Calculated properties

Compound	Space group	Case	Functional	Remark	Total magnetisation (charge state +1) [Bohr magnetons]
3C-SiC	F-43m	P on Si's site next to a vacancy of Si	hybrid DFT (HSE06)	P_Si–v_Si(+1) can rearrange into a lower defect; P_Si–v_Si can rearrange into a lower defect; another spin is within 0.1 eV	0